Calculated properties

* Fr₂NaAgS₂ (space group C2/m, no. 12): r²SCAN m_e* 0.38 m₀
* Al4Te3S3 (space group Cm): r²SCAN m_e* 0.48 m₀
* InAlSe₃ (space group R3m, no. 160), 2D sheet, 1 layer: HSE06+D3(BJ) m_e* 0.18 m₀
* Ga₂TeS₅ (space group P1, no. 1): r²SCAN m_e* 0.86 m₀
* BeZnS₂ (space group Pmn2₁, no. 31): HSE12s m_e* 0.38 m₀
* AcAt₃ (space group P6₃/m, no. 176): r²SCAN+SOC m_e* 0.76 m₀
* Hf₅S₇Se₃ (space group Cm, no. 8): r²SCAN+D3(BJ) (remark: doubtful) m_e* 0.58 m₀
* Al₂CS (space group I4̄2d, no. 122): r²SCAN+D3(BJ) m_e* 0.32 m₀
* RbSc₅Te₄Se₄ (space group Cm, no. 8): SOGGA (remark: doubtful) m_e* 0.52 m₀
* Na₄SiCN₄ (space group C2/m, no. 12): LDA m_e* 0.58 m₀
* Ge₂BiSb₃Te₈ (space group Cm, no. 8): r²SCAN+rVV10 (remark: doubtful) m_e* 0.34 m₀
* MgTlO₆I (space group P312, no. 149): optPBE-vdW m_e* 0.21 m₀
* Pb₂HfZrO₆ (space group R3̄, no. 148): SCAN m_e* 0.39 m₀
* HfP2O6F2 (space group P-3m1): r²SCAN+D3(BJ) m_e* 0.97 m₀
* LaCuO₃ (space group P2₁/c, no. 14): r²SCAN+D4 (remark: doubtful) m_e* 4.19 m₀
* TiSnPtS4Se2 (space group Cm): r²SCAN+D3(BJ) (remark: doubtful) m_e* 1.38 m₀